Simulation summary

DFT-r2SCAN run on Ti₅S₄ (I4/m, no. 87) finished: shear modulus = 41 GPa, Young's modulus = 109 GPa
DFT-r2SCAN run on Ta₂MnFe₃ (P6₃/mmc, no. 194) finished: shear modulus = 103 GPa, Young's modulus = 261 GPa
r2SCAN+U run on Ba2NiUO6 (Fm-3m) finished: shear modulus = 59 GPa, Young's modulus = 153 GPa
r2SCAN+U run on MgFe2O(PO4)2 (Pnma) finished: shear modulus = 45 GPa, Young's modulus = 114 GPa
DFT-r2SCAN run on Sc₂Mg (Cmcm, no. 63) finished: shear modulus = 26 GPa, Young's modulus = 66 GPa
DFT-r2SCAN run on Ca₂As₃ (P2/c, no. 13) finished: shear modulus = 29 GPa, Young's modulus = 72 GPa
DFT-r2SCAN run on NbPtGe (Pnma, no. 62) finished: shear modulus = 57 GPa, Young's modulus = 157 GPa
DFT-r2SCAN run on Ca₄N₂BrF (Pm, no. 6) finished: shear modulus = 30 GPa, Young's modulus = 71 GPa
r2SCAN+rVV10 run on Mg2SnSe4 (Pnma) finished: shear modulus = 24 GPa, Young's modulus = 61 GPa
DFT-r2SCAN run on Bi₂FeO₆ (C2/c, no. 15) finished: shear modulus = 30 GPa, Young's modulus = 79 GPa
r2SCAN+U run on Co₃TeO₆ (C2/c, no. 15) finished: shear modulus = 56 GPa, Young's modulus = 147 GPa
DFT-r2SCAN run on Cs₃OI (P6₃/mmc, no. 194) finished: shear modulus = 5.3 GPa, Young's modulus = 13.4 GPa
DFT-r2SCAN run on dolomite-type SrSn(BO₃)₂ finished: shear modulus = 53 GPa, Young's modulus = 138 GPa
DFT-r2SCAN run on WC-type ZrSe finished: shear modulus = 77.7 GPa, Young's modulus = 193 GPa
DFT-r2SCAN run on Ni2In-type Mg₂Ge finished: shear modulus = 15 GPa, Young's modulus = 41 GPa [experimental value: Mg2Ge (Fm-3m): shear modulus 46.8 GPa (Voigt average from measured stiffnesses)]
DFT-PBEsol run on Gd₂Fe₂I (P6₃/mmc, no. 194) finished: shear modulus = 36 GPa, Young's modulus = 92 GPa